Computed values

Task: estimate the r2SCAN+U result for Ba3FeNb2O9 (#12).
Answer: energy of formation -3.1 eV/atom

Q: What does r2SCAN give for Ca2AgSbS4 (#42)?
A: The energy of formation is -1.3 eV/atom.